Computed values

We ran r²SCAN+rVV10 on Ir single atom on pristine 1T-phase PtS2 monolayer, free-standing (at the highest point of the minimum-energy path through the sheet) and found that its magnitude of z relative to the sheet midplane is 0.86 Å, its Ir Bader charge is 0.44 e, its local magnetic moment on the Ir atom from Hirshfeld partitioning is 0.09 μ_B, its net magnetic moment (spin) is 1 μ_B, its nearest-neighbour Ir–S distance is 2.22 Å and its nearest-neighbour Ir–Pt distance is 2.49 Å.
When single Bi atom on defective monolayer h-BN (free-standing, single B vacancy) (at the highest point of the minimum-energy path through the sheet) is calculated with r²SCAN+rVV10 (remark: the saddle is unconfirmed), the magnitude of z relative to the sheet midplane is 0.63 Å, the Bi Bader charge is 1.26 e, the local magnetic moment on the Bi atom from Hirshfeld partitioning is 0.87 μ_B, the net magnetic moment (spin) is 2 μ_B, the nearest-neighbour Bi–N distance is 2.09 Å and the energy penalty for distorting the sheet is 2.79 eV.